Computed values

According to r²SCAN+U, Pu₂OCl₃ in C2/m, No. 12 has a largest spin moment within a sphere of 4.61 μB. According to r²SCAN, AgSn(SO₄)₂ in R3̄, No. 148 has a largest spin moment within a sphere of 0.22 μB.